Crystal  Space group  Case  Method  Remark  Result
Sr₂Ga₂Al₂TeS₇  Cm  under uniaxial strain of -2.4% in the [100] direction  r2SCAN0  -  calculated smallest direct gap 4.723 eV
Ba₂RuTlO₆  Fm-3m  -  WC  not the ground state  largest spin moment on one atom 1.700 μB
Al2B2NAs3  Cm  -  r²SCAN  -  volume 16.1 Å³/atom
SrGe₄Se₂S₃  Immm  -  LDA  doubtful: it includes the strain energy of another functional's geometry  formation energy -0.60 eV/atom